Calculated properties

| formula | symmetry | system | method | remark | result | experiment |
|---|---|---|---|---|---|---|
| tetragonal GeSi₂N₄ | I4̄2d, no. 122 | - | HSE06 | - | calculated largest energy gap near the Fermi level 4.601 eV; calculated energy separation between the highest filled and lowest empty states 4.601 eV | - |
| rhombohedral BaPbSSe | R3m, no. 160 | (112̄0) facet, d_slab = 4.5 Å | HSE06@PBE | - | E_vac − E_VBM 4.80 eV | - |
| Fe | Fm-3m | - | PBEsol | doubtful | DOS within ~0.4 eV of E_F 1.612 states/eV per atom | - |
| tetragonal MoGeSi | I4mm, no. 107 | (110) facet, d_slab = 9.1 Å | WC | - | calculated energy band gap 0.00 eV | - |
| silver subfluoride (Ag2F) | P-3m1 | (11-20) surface, 4.6 Å film | PBE | - | E_surf 0.63 J/m^2 | - |
| triclinic PbGeBi₂Te₅ | P1, no. 1 | - | GLLB-SC | doubtful | effective mass of electrons 0.22 m₀ | - |
| tetragonal tungsten rhenium oxide (WReO₆) | P4/mmm, no. 123 | - | PBE | - | DOS within ~0.4 eV of E_F 0.164 states/eV per atom | - |
| monoclinic ordered GeS₀.₂Te₀.₈ | Cm, no. 8 | (010) facet, d_slab = 8.3 Å | LDA | - | EA 4.30 eV | - |
| monoclinic yttrium indium gallium nitride (YIn₂GaN₄) | Cm, no. 8 | (010) facet, d_slab = 7.1 Å | PBE | - | E_vac − E_VBM 4.51 eV | - |
| B31 nickel monosilicide | - | (100) facet, d_slab = 10.2 Å | PBEsol | - | Fermi-level density of states 0.493 states/eV per atom | - |
| trigonal Hg₃Zn₃Se₃TeS₂ | P31m, no. 157 | - | PBE | - | formation energy per atom -0.40 eV per atom | - |
| Nb2Cr2CN | P4mm | - | r²SCAN | - | formation energy per atom -0.57 eV per atom | - |
| MnS | R-3m | Sb substituting for S, 1 in 14 | PBEsol | doubtful | volume change per atom -0.141 % | - |
| hexagonal intermetallic MoAl₅ | P6₃22, no. 182 | (101̄0) facet, d_slab = 12.8 Å | PBE | - | ⟨d_NN⟩ 2.698 angstrom; z_max − z_min of the slab's atomic positions 11.39 angstrom; separation of the closest pair of atoms 2.597 angstrom | - |
| monoclinic scandium aluminum indium nitride (Sc₄AlInN₆) | Cm, no. 8 | - | PBE | - | volume 11.3 Å³/atom | - |
| sphalerite-type cadmium selenide | - | neutral missing selenium atom, supercell size: 32 atoms | HSE06@PBE | - | calculated largest energy gap near the Fermi level 1.434 eV; calculated energy separation between the highest filled and lowest empty states 1.434 eV | undoped CdSe (zincblende, F-43m): band gap = 1.7 eV (300 K) |